Computed values

Crystal  Case  Theory  Remark  Energy of the transition state less that on the clean surface, both relative to the gas [eV]
the reaction H2O* → OH* + H* on Rh(111) precovered with 1.9 (Cp) per nm²  1.57 nm² cell  r2SCAN+rVV10//rev-vdW-DF2  the same calculation in rev-vdW-DF2 missed its lab check on clean surfaces' barriers; the slab's lower magnetic state isn't used; it binds differently on the clean surface; the clean surface's cell may differ in width  -0.08